Simulation summary

At the r²SCAN level, Ge₂Ni₃ in Pmma, No. 51 shows a NN Ni–Ge separation of 2.32 Å and a minimum Ni–Ni interatomic distance of 2.47 Å.

According to r²SCAN, Ga₃VZr₄ in I4/mcm, No. 140 has a minimum Ga–Ga interatomic distance of 2.66 Å, a minimum V–V interatomic distance of 2.66 Å, a NN V–Ga separation of 2.67 Å and a NN Zr–Ga separation of 2.85 Å.

At the r²SCAN level, IrRu₂W in Amm2, No. 38 shows a NN W–Ru separation of 2.68 Å, a NN Ru–Ir separation of 2.69 Å and a minimum Ru–Ru interatomic distance of 2.69 Å.

According to r²SCAN, KScCr2O8 in P-3m1 has a NN Cr–O separation of 1.59 Å, a NN Sc–O separation of 2.08 Å and a NN K–O separation of 2.87 Å.